First-principles data

Compound & Case & Theory & Mean Bader charge of the Cl bonded to it (before the kick) [e] & Mean Bader charge of the W bonded to it (before the kick) [e] \\
\hline
pristine W(110) after an uptake of 7.1 Cl atoms nm⁻² & recoil ejection of WCl from the surface, outward-normal kick to the whole WCl group incl. shared ligands, 10 W-W, 1 W-Cl and 2 Cl-W bonds to the surface, W 1.93 Å below the highest atom, 0.85 nm² cell, 0 K & r²SCAN & -0.58 & 0.16 \\